First-principles data

When an O atom (bonded to 3 In; 3.95 Å from the defect) at interstitial H (charge -1; as H on metal; nearest metals Zn at 1.7 Å, In at 1.8 Å, Ga at 2.8 Å, In at 3.3 Å and In at 3.4 Å) in amorphous In-Ga-Zn oxide (In:Ga:Zn = 4:1:1) is calculated with HSE06 on r2SCAN geometries (remark: such values missed their lab check; a learned potential made the glass; usually not the lowest form at this charge), the C_Q(¹⁷O) is 6.22 MHz.
When an O atom (bonded to 2 In and 1 Ga; 3.71 Å from the defect) at an O vacancy holding one H (charge -1; as H on metal; the missing O was bonded to 2 In and 2 Ga; nearest metals Ga at 1.8 Å, In at 2.4 Å, Ga at 2.5 Å, In at 3.1 Å and In at 3.3 Å) in amorphous In-Ga-Zn-O (In:Ga:Zn = 2:3:1) is calculated with HSE06 on r2SCAN geometries (remark: such values missed their lab check; a learned potential made the glass; it may ionize in a larger cell; metals trap two of the electrons, and in HSE06 such forms are almost never as stable as charge +1), the C_Q(¹⁷O) is 6.21 MHz.
We ran HSE06 on r2SCAN geometries on an O atom (bonded to 1 Ga and 3 Zn at 1.88 to 2.07 Å) in amorphous Ga-Zn-O with Ga:Zn = 1:5 (defect-free, quenched sample 6) (remark: such values missed their lab check; a learned potential made the glass; the sign means little, as η is near 1) and found that its C_Q(¹⁷O) is 2.91 MHz.
When an O atom (bonded to 1 In, 1 Ga and 1 Zn at 1.82 to 2.16 Å) in amorphous In-Ga-Zn oxide (In:Ga:Zn = 3:2:1) (defect-free, quenched sample 4) is calculated with HSE06 on r2SCAN geometries (remark: such values missed their lab check; a learned potential made the glass), the C_Q(¹⁷O) is 4.95 MHz.